Q: What does LDA give for intermetallic HfScAu8Zn2 (P-1)?
A: The cell volume per atom is 16.5 Å3/atom.

Q: What does HSE06 give for magnesium oxide (MgO2) (Cmcm) (remark: without LO-TO splitting)?
A: The ω_max(Γ) is 964 1/cm.

Task: estimate the r2SCAN+D3(BJ)+SOC result for AlBAs2 (Pmn21).
Answer: formation energy per atom -0.15 eV/atom

Q: What does HSE06 give for intermetallic TaW7 (P4/mmm)?
A: The calculated E_g is 0.00 eV.

Q: What does N12 give for RbKZnO2 (I4mm)?
A: The formation energy per atom is -1.19 eV/atom.

Q: What does r2SCAN give for calcium lead hafnium oxide (CaPbHf2O6) (Imm2) (+3% (100) biaxial strain) (remark: without LO-TO splitting)?
A: The ω_max(Γ) is 776 1/cm.

Q: What does r2SCAN give for praseodymium cobalt copper boride (PrCoCuB2) (F222)?
A: The calculated E_g is 0.00 eV.

Q: What does HSE06 give for KAgC2 (P4/mmm)?
A: The formation energy per atom is 0.33 eV/atom.